RbReO4 (space group I41/a) (temperature: 300, mass of: Rb, mass: 23.0) was studied in Boltzmann equation in r2SCAN, with Rb's mass set to 23, where its average phonon linewidth-to-frequency ratio at room temperature from the r2SCAN Boltzmann transport equation with the mass of one element modified equals 12.77 %.
Within Boltzmann equation in r2SCAN, with Te's mass set to 28.1, Sc2SiTe (space group No. 166) (temperature: 300, mass of: Te, mass: 28.1) is found to have an average phonon linewidth-to-frequency ratio at room temperature from the r2SCAN Boltzmann transport equation with the mass of one element modified of 0.57 %, a share of κ_lat due to interband phonon tunnelling at room temperature (r2SCAN, Boltzmann equation, mass substitution on one element) of 0.58 %, a Γ_4ph/Γ_total of heat-carrying phonons at room temperature (r2SCAN, BTE, mass of one element changed) of 9.9 % and a phonon mean free path at 50% cumulative lattice thermal conductivity at room temperature (BTE, r2SCAN, one element's mass changed) of 29.9 nm.
NiPtF6 (space group No. 148) (temperature: 300, mass of: Pt, mass: 72.6) was studied in Boltzmann equation in r2SCAN, with Pt's mass set to 72.6, where its average phonon linewidth-to-frequency ratio at room temperature from the r2SCAN Boltzmann transport equation with the mass of one element modified equals 2.18 %, its share of κ_lat due to interband phonon tunnelling at room temperature (r2SCAN, Boltzmann equation, mass substitution on one element) equals 2.93 %, its Γ_4ph/Γ_total of heat-carrying phonons at room temperature (r2SCAN, BTE, mass of one element changed) equals 7.8 % and its phonon mean free path at 50% cumulative lattice thermal conductivity at room temperature (BTE, r2SCAN, one element's mass changed) equals 35.2 nm.
YMoN2 (space group Pnma) (temperature: 300, mass of: Mo, mass: 183.8) was studied in Boltzmann equation in r2SCAN, with Mo's mass set to 183.8, where its average phonon linewidth-to-frequency ratio at room temperature from the r2SCAN Boltzmann transport equation with the mass of one element modified equals 0.53 %, its share of κ_lat due to interband phonon tunnelling at room temperature (r2SCAN, Boltzmann equation, mass substitution on one element) equals 1.03 %, its Γ_4ph/Γ_total of heat-carrying phonons at room temperature (r2SCAN, BTE, mass of one element changed) equals 2.1 % and its phonon mean free path at 50% cumulative lattice thermal conductivity at room temperature (BTE, r2SCAN, one element's mass changed) equals 53.9 nm.
Hg2Sn2Sb3P (space group No. 5) (temperature: 300, mass of: Hg, mass: 112.4) was studied in Boltzmann equation in r2SCAN+rVV10, with Hg's mass set to 112.4, where its average phonon linewidth-to-frequency ratio at room temperature from the r2SCAN Boltzmann transport equation with the mass of one element modified equals 3.80 %, its share of κ_lat due to interband phonon tunnelling at room temperature (r2SCAN, Boltzmann equation, mass substitution on one element) equals 8.32 %, its Γ_4ph/Γ_total of heat-carrying phonons at room temperature (r2SCAN, BTE, mass of one element changed) equals 29.9 % and its phonon mean free path at 50% cumulative lattice thermal conductivity at room temperature (BTE, r2SCAN, one element's mass changed) equals 9.7 nm.
NaGd4S5 (space group No. 87) (temperature: 300, mass of: S, mass: 128.0) was studied in Boltzmann equation in r2SCAN, with S's mass set to 128, where its average phonon linewidth-to-frequency ratio at room temperature from the r2SCAN Boltzmann transport equation with the mass of one element modified equals 3.40 %, its share of κ_lat due to interband phonon tunnelling at room temperature (r2SCAN, Boltzmann equation, mass substitution on one element) equals 1.00 %, its Γ_4ph/Γ_total of heat-carrying phonons at room temperature (r2SCAN, BTE, mass of one element changed) equals 10.0 % and its phonon mean free path at 50% cumulative lattice thermal conductivity at room temperature (BTE, r2SCAN, one element's mass changed) equals 84.2 nm.
TlP (space group F-43m) (temperature: 300, mass of: P, mass: 204.4) was studied in Boltzmann equation in r2SCAN, with P's mass set to 204.4, where its average phonon linewidth-to-frequency ratio at room temperature from the r2SCAN Boltzmann transport equation with the mass of one element modified equals 1.50 %, its share of κ_lat due to interband phonon tunnelling at room temperature (r2SCAN, Boltzmann equation, mass substitution on one element) equals 1.00 %, its Γ_4ph/Γ_total of heat-carrying phonons at room temperature (r2SCAN, BTE, mass of one element changed) equals 22.0 % and its phonon mean free path at 50% cumulative lattice thermal conductivity at room temperature (BTE, r2SCAN, one element's mass changed) equals 199.7 nm.
Within Boltzmann equation in r2SCAN, with Te's mass set to 32, TlDy3Te2 (space group No. 71) (temperature: 300, mass of: Te, mass: 32.0) is found to have an average phonon linewidth-to-frequency ratio at room temperature from the r2SCAN Boltzmann transport equation with the mass of one element modified of 0.50 %, a share of κ_lat due to interband phonon tunnelling at room temperature (r2SCAN, Boltzmann equation, mass substitution on one element) of 0.63 %, a Γ_4ph/Γ_total of heat-carrying phonons at room temperature (r2SCAN, BTE, mass of one element changed) of 23.7 % and a phonon mean free path at 50% cumulative lattice thermal conductivity at room temperature (BTE, r2SCAN, one element's mass changed) of 66.0 nm.
Within Boltzmann equation in r2SCAN, with K's mass set to 7, KAsO3 (space group No. 2) (temperature: 300, mass of: K, mass: 7.0) is found to have an average phonon linewidth-to-frequency ratio at room temperature from the r2SCAN Boltzmann transport equation with the mass of one element modified of 8.62 %.
Within Boltzmann equation in r2SCAN, with Ga's mass set to 27, Ti4GaAlN2 (space group No. 187) (temperature: 300, mass of: Ga, mass: 27.0) is found to have an average phonon linewidth-to-frequency ratio at room temperature from the r2SCAN Boltzmann transport equation with the mass of one element modified of 0.48 %, a share of κ_lat due to interband phonon tunnelling at room temperature (r2SCAN, Boltzmann equation, mass substitution on one element) of 0.57 %, a Γ_4ph/Γ_total of heat-carrying phonons at room temperature (r2SCAN, BTE, mass of one element changed) of 8.1 % and a phonon mean free path at 50% cumulative lattice thermal conductivity at room temperature (BTE, r2SCAN, one element's mass changed) of 39.8 nm.